Simulation summary

crystal, space group, method, DD-r²SCANH Eg(min. direct) − Eg(fundamental) [eV]
monoclinic LiAgZnSiO₄, Pc, DD-r2SCANH with spin-orbit coupling, 0.58
cubic Tl₄TiS₄, P-43m, DD-r2SCANH with spin-orbit coupling, 0.27
monoclinic BiGaF₈, C2/m, DD-r2SCANH with spin-orbit coupling, 0.07
monoclinic SiAsSe, C2, DD-r2SCANH with spin-orbit coupling, 0.10
monoclinic Rb₂W₂O₇, C2/c, DD-r2SCANH with spin-orbit coupling, 0.05
orthorhombic Na₂CuAs, Cmcm, DD-r2SCANH with spin-orbit coupling, 0.12
cubic AgIn₅S₈, F-43m, DD-r2SCANH with spin-orbit coupling, 0.05
rhombohedral W₂O₃(BO₃)₂, R32, DD-r2SCANH with spin-orbit coupling, 0.06
LiBO2, I-42d, DD-r2SCANH, 0.05
tetragonal Cu₂InAlS₄, I-4, DD-r2SCANH with spin-orbit coupling, 0.00
monoclinic Li₄BaCa₂Si₂N₆, C2/m, DD-r2SCANH with spin-orbit coupling, 0.24
rhombohedral (SF₆)(F₂), R-3, DD-r2SCANH, 0.07